Simulation summary

Calculations on the (0001) surface of Ni4SiTe2 in R-3m (no spin) with r²SCAN yield a work function of 4.54 eV.

Calculations on 1T-HfS2 with HSE06+D3 yield a volume of 21.2 Å³/atom.

Calculations on the (111) surface of Bi2O5 in C2/c with r2SCAN+rVV10 yield a surface energy of 0.67 J/m2.

Calculations on the (010) ScO surface in Pmmn with r²SCAN yield a surface energy of 1.14 J/m2.

Calculations on Hf3S4 in Pm-3m with r²SCAN yield a density of 8.29 g/cm³, an energy above competing phases of 203 meV/atom, a cohesive energy of 5.98 eV/atom and a states at Fermi level of 0.46 per eV per atom.

Calculations on LBO (LiB3O5) with r²SCAN yield a density of 2.48 g/cm³, an energy above competing phases of -2 meV/atom and a cohesive energy of 6.40 eV/atom. Experimentally, LiB3O5 (Pna21) has a density of 2.47 g/cm³ (single crystal).

Calculations on CdZnP4 in P212121 (temperature: 300) with Boltzmann equation in PET-MAD, on a structure that the potential relaxed and DFT didn't yield a mean lattice thermal conductivity at 300 K by the Boltzmann equation in a learned potential of 7.26 W/(m K), a lattice thermal conductivity in its best direction at 300 K by the Boltzmann equation in a learned potential of 7.58 W/(m K), a lattice thermal conductivity in its worst direction at 300 K by the Boltzmann equation in a learned potential of 6.85 W/(m K), a ratio of the best direction's lattice thermal conductivity to the worst's at 300 K by the Boltzmann equation in a learned potential of 1.11, a mean lattice thermal conductivity with one isotope of each element at 300 K by the Boltzmann equation in a learned potential of 7.46 W/(m K) and a mean width of the phonons, as a share of their frequency, at 300 K by the Boltzmann equation in a learned potential of 1.13 %.

With r²SCAN, we obtain for CdZnSb2 in P21/c a formation energy of -0.08 eV/atom.

Calculations on Ca2SrLi2Ge2Te4Se2 in R-3m with r2SCAN+rVV10 yield a formation energy of -1.24 eV/atom.

With GGA-PBEsol, we obtain for AlCr2B2 MAB phase a formation energy of -0.51 eV/atom.

With HSE, we obtain for La4Ge3 in I-43d a volume of 29.7 Å³/atom.

With r2SCAN+rVV10, we obtain for SnSb2Te4 in R3m a density of 6.34 g/cm³, an energy above competing phases of 8 meV/atom, a cohesive energy of 2.89 eV/atom and a states at Fermi level of 0.02 per eV per atom. Experimentally, SnSb2Te4 (trigonal, R-3m) has a density of 6.493 g/cm³ (calculated from lattice parameters).

Calculations on SOF2 in P2_1/c with HSE06+D3 yield a volume of 17.0 Å³/atom.

With r2SCAN+U, we obtain for Ti8O13 in R-3 (remark: without LO-TO splitting) a highest zone-center phonon of 713 cm-1.

Calculations on the (0001) surface of LiTi8C7O2 in P-3m1 with r²SCAN yield a work function of 1.44 eV.

Calculations on Y2TeS2 in P-3m1 (carriers: holes) with PBEsol, with HSE06's band energies yield an acoustic phonons' share of the holes' resistance, to the nearest 5% of 0.00 % and a holes' density-of-states mass on HSE06's bands of 0.48 mₑ.